Simulation summary

compound  symmetry  system  method  result
CaLu14W8TcO48  P1  -  r2SCAN  volumetric mass density 9.35 g/cm3; decomposition energy ΔE_d (compound minus competing phases) 23 meV atom⁻¹; energy of cohesion 6.89 eV atom⁻¹; density of states at the Fermi level 0.00 per eV per atom
IrSiS  P21/c  (001) surface  r2SCAN+rVV10  E_vac − E_F 5.3 eV